Computed values

compound  space group  case  functional  result
rhombohedral ordered SrSe0.5S0.5  R-3m  -  r2SCAN+rVV10  lattice thermal conductivity in its best direction at 300 K by the Boltzmann equation in r2SCAN 8.53 W/(m K)
ZnAl2GeN4  I-42m  -  r2SCAN+rVV10  lattice thermal conductivity in its best direction at 300 K by the Boltzmann equation in r2SCAN 85.95 W/(m K)
chalcopyrite CdSiP2  -  -  r2SCAN+rVV10  lattice thermal conductivity in its best direction at 300 K by the Boltzmann equation in r2SCAN 13.22 W/(m K)
tetragonal ordered Mg0.5Cd0.5GeP2  I-4  -  r2SCAN  lattice thermal conductivity in its best direction at 300 K by the Boltzmann equation in r2SCAN 13.89 W/(m K)
monoclinic ordered Sr0.75Ca0.25HfO3  Pm  -  r2SCAN  lattice thermal conductivity in its best direction at 300 K by the Boltzmann equation in r2SCAN 4.01 W/(m K)
chalcopyrite CuAlS2  -  -  r2SCAN  lattice thermal conductivity in its best direction at 300 K by the Boltzmann equation in r2SCAN 7.13 W/(m K); rise in the lattice thermal conductivity in r2SCAN at 300 K with one isotope of each element 0.36 %
Na2BeSiO4  P21/c  -  r2SCAN  lattice thermal conductivity in its best direction at 300 K by the Boltzmann equation in r2SCAN 4.83 W/(m K)
tetragonal ordered Mg0.5Cd0.5Se  P-4m2  temperature: 300  r2SCAN  lattice thermal conductivity in its best direction at 300 K by the Boltzmann equation in r2SCAN 8.05 W/(m K); mean lattice thermal conductivity with one isotope of each element at 300 K by the Boltzmann equation in r2SCAN 7.86 W/(m K); share of the heat-carrying phonons' scattering that is by four-phonon collisions at 300 K by the Boltzmann equation in r2SCAN 20.0 %; free path beyond which half of the heat is carried at 300 K by the Boltzmann equation in r2SCAN 87.1 nm; lattice thermal conductivity along a at 300 K by the Boltzmann equation in r2SCAN 8.05 W/(m K); lattice thermal conductivity along b at 300 K by the Boltzmann equation in r2SCAN 8.05 W/(m K)
hexagonal Na6WP4  P63mc  -  r2SCAN  lattice thermal conductivity in its best direction at 300 K by the Boltzmann equation in r2SCAN 2.22 W/(m K)
monoclinic Cu2GeS3  -  -  r2SCAN  lattice thermal conductivity in its best direction at 300 K by the Boltzmann equation in r2SCAN 6.47 W/(m K)
rhombohedral MgHfO3  R-3  temperature: 300  r2SCAN  lattice thermal conductivity in its best direction at 300 K by the Boltzmann equation in r2SCAN 9.49 W/(m K); mean lattice thermal conductivity with one isotope of each element at 300 K by the Boltzmann equation in r2SCAN 9.43 W/(m K); share of the heat-carrying phonons' scattering that is by four-phonon collisions at 300 K by the Boltzmann equation in r2SCAN 5.0 %; free path beyond which half of the heat is carried at 300 K by the Boltzmann equation in r2SCAN 86.3 nm; lattice thermal conductivity along a at 300 K by the Boltzmann equation in r2SCAN 9.31 W/(m K); lattice thermal conductivity along b at 300 K by the Boltzmann equation in r2SCAN 9.31 W/(m K)
cubic ZrOS  P213  -  r2SCAN  lattice thermal conductivity in its best direction at 300 K by the Boltzmann equation in r2SCAN 9.13 W/(m K)
wadeite-type Rb2TiSi3O9  -  -  r2SCAN  lattice thermal conductivity in its best direction at 300 K by the Boltzmann equation in r2SCAN 3.33 W/(m K)
CsAlF4  P-62m  -  r2SCAN  lattice thermal conductivity in its best direction at 300 K by the Boltzmann equation in r2SCAN 4.21 W/(m K)
BeCdSi2As4  I-4  -  r2SCAN  lattice thermal conductivity in its best direction at 300 K by the Boltzmann equation in r2SCAN 17.76 W/(m K)
monoclinic Sm2(CN2)3  C2/m  -  r2SCAN  lattice thermal conductivity in its best direction at 300 K by the Boltzmann equation in r2SCAN 11.24 W/(m K)
tetragonal Cu2BeSnSe4  I-4  -  r2SCAN  lattice thermal conductivity in its best direction at 300 K by the Boltzmann equation in r2SCAN 6.37 W/(m K)
trigonal Sr2Bi2S5  P-3m1  -  r2SCAN+rVV10  lattice thermal conductivity in its best direction at 300 K by the Boltzmann equation in r2SCAN 3.25 W/(m K)
tetragonal ordered Mg0.2Zn0.8Se  I-4  temperature: 300, grain: 20  r2SCAN  lattice thermal conductivity in its best direction at 300 K by the Boltzmann equation in r2SCAN 13.21 W/(m K); mean lattice thermal conductivity with one isotope of each element at 300 K by the Boltzmann equation in r2SCAN 13.34 W/(m K); share of the heat-carrying phonons' scattering that is by four-phonon collisions at 300 K by the Boltzmann equation in r2SCAN 13.0 %; free path beyond which half of the heat is carried at 300 K by the Boltzmann equation in r2SCAN 213.6 nm; lattice thermal conductivity along a at 300 K by the Boltzmann equation in r2SCAN 13.21 W/(m K); lattice thermal conductivity along b at 300 K by the Boltzmann equation in r2SCAN 13.21 W/(m K)
orthorhombic Y2TeS2  Pnma  temperature: 300  r2SCAN  lattice thermal conductivity in its best direction at 300 K by the Boltzmann equation in r2SCAN 2.76 W/(m K); mean lattice thermal conductivity with one isotope of each element at 300 K by the Boltzmann equation in r2SCAN 1.84 W/(m K); share of the heat-carrying phonons' scattering that is by four-phonon collisions at 300 K by the Boltzmann equation in r2SCAN 8.1 %; free path beyond which half of the heat is carried at 300 K by the Boltzmann equation in r2SCAN 8.8 nm; lattice thermal conductivity along a at 300 K by the Boltzmann equation in r2SCAN 1.48 W/(m K); lattice thermal conductivity along b at 300 K by the Boltzmann equation in r2SCAN 1.26 W/(m K)
ScTe5  P-1  temperature: 300, grain: 50  r2SCAN  lattice thermal conductivity in its best direction at 300 K by the Boltzmann equation in r2SCAN 0.75 W/(m K); mean lattice thermal conductivity with one isotope of each element at 300 K by the Boltzmann equation in r2SCAN 0.51 W/(m K); share of the heat-carrying phonons' scattering that is by four-phonon collisions at 300 K by the Boltzmann equation in r2SCAN 11.4 %; free path beyond which half of the heat is carried at 300 K by the Boltzmann equation in r2SCAN 7.4 nm; lattice thermal conductivity along a at 300 K by the Boltzmann equation in r2SCAN 0.52 W/(m K); lattice thermal conductivity along b at 300 K by the Boltzmann equation in r2SCAN 0.42 W/(m K)
MgSc2Te4  Fd-3m  -  r2SCAN+rVV10  lattice thermal conductivity in its best direction at 300 K by the Boltzmann equation in r2SCAN 3.84 W/(m K)
LiSi2N3  Cmc21  -  r2SCAN  lattice thermal conductivity in its best direction at 300 K by the Boltzmann equation in r2SCAN 70.00 W/(m K)
monoclinic Ca3Ga2N4  C2/c  -  r2SCAN  lattice thermal conductivity in its best direction at 300 K by the Boltzmann equation in r2SCAN 5.66 W/(m K)
hexagonal CaLa4Si3O13  P63  -  r2SCAN  lattice thermal conductivity in its best direction at 300 K by the Boltzmann equation in r2SCAN 2.03 W/(m K)
AgCuInGaTe4  I-4  -  r2SCAN+rVV10  lattice thermal conductivity in its best direction at 300 K by the Boltzmann equation in r2SCAN 3.59 W/(m K)
tetragonal BeZnGe2As4  I-4  -  r2SCAN  lattice thermal conductivity in its best direction at 300 K by the Boltzmann equation in r2SCAN 28.92 W/(m K)
monoclinic CuGaTeS  Cc  -  r2SCAN  lattice thermal conductivity in its best direction at 300 K by the Boltzmann equation in r2SCAN 9.17 W/(m K)
orthorhombic La3NS3  Pnma  -  r2SCAN  lattice thermal conductivity in its best direction at 300 K by the Boltzmann equation in r2SCAN 3.60 W/(m K)
orthorhombic BaZn2O3  Immm  -  r2SCAN  lattice thermal conductivity in its best direction at 300 K by the Boltzmann equation in r2SCAN 4.30 W/(m K); share of the lattice thermal conductivity in r2SCAN at 300 K that is left in grains of 50 nm 67 %